{"compound": "AgMnCrF6", "space_group": "R3, #146", "method": "DFT (PBE)", "calculated E_g (direct) [eV]": 1.59}